First-principles data

orthorhombic MgMnSe<sub>2</sub> [Pna2<sub>1</sub>]; r²SCAN+rVV10; ρ<sub>calc</sub>: 3.88 g/cm³; energy relative to competing phases: 28 meV atom⁻¹; E<sub>coh</sub> per atom: 3.84 eV/atom
trigonal K<sub>3</sub>As<sub>2</sub>F<sub>9</sub> [P321]; r²SCAN+rVV10; ρ<sub>calc</sub>: 2.87 g/cm³; E<sub>coh</sub> per atom: 3.81 eV/atom
cubic TlHgF<sub>3</sub> [Pm-3m]; r²SCAN+rVV10; ρ<sub>calc</sub>: 8.42 g/cm³; energy relative to competing phases: 67 meV atom⁻¹; E<sub>coh</sub> per atom: 2.87 eV/atom
monoclinic Ba<sub>2</sub>LaUO<sub>6</sub> [P2<sub>1</sub>/c]; r2SCAN; ρ<sub>calc</sub>: 7.05 g/cm³; energy relative to competing phases: -72 meV atom⁻¹; E<sub>coh</sub> per atom: 6.55 eV/atom
orthorhombic Ni<sub>6</sub>CoO<sub>8</sub> [Immm]; r2SCAN; ρ<sub>calc</sub>: 6.32 g/cm³; energy relative to competing phases: 41 meV atom⁻¹; E<sub>coh</sub> per atom: 4.84 eV/atom
monoclinic AuIrF<sub>8</sub> [C2]; r2SCAN; ρ<sub>calc</sub>: 5.99 g/cm³; energy relative to competing phases: 51 meV atom⁻¹; E<sub>coh</sub> per atom: 3.16 eV/atom
monoclinic WOCl<sub>3</sub> [C2/m]; PBE; ρ<sub>calc</sub>: 3.60 g/cm³; energy relative to competing phases: 131 meV atom⁻¹; E<sub>coh</sub> per atom: 4.32 eV/atom
orthorhombic Cs<sub>2</sub>SiAs<sub>2</sub> [Ibam]; r²SCAN+rVV10; ρ<sub>calc</sub>: 4.22 g/cm³; energy relative to competing phases: -111 meV atom⁻¹; E<sub>coh</sub> per atom: 3.12 eV/atom
triclinic MnNbO<sub>3</sub> [P-1]; r²SCAN+U; ρ<sub>calc</sub>: 5.52 g/cm³; energy relative to competing phases: 43 meV atom⁻¹
monoclinic Ag<sub>2</sub>PdCl<sub>6</sub> [C2/m]; r2SCAN; ρ<sub>calc</sub>: 4.10 g/cm³; E<sub>coh</sub> per atom: 2.57 eV/atom
monoclinic Y<sub>3</sub>BiS<sub>6</sub> [C2/m]; r²SCAN+rVV10; ρ<sub>calc</sub>: 4.26 g/cm³; energy relative to competing phases: 117 meV atom⁻¹; E<sub>coh</sub> per atom: 5.22 eV/atom
Ba2NiGe3 [Fmmm]; r2SCAN; ρ<sub>calc</sub>: 5.81 g/cm³; energy relative to competing phases: 38 meV atom⁻¹; E<sub>coh</sub> per atom: 3.97 eV/atom; DOS at E<sub>F</sub>: 0.70 per eV per atom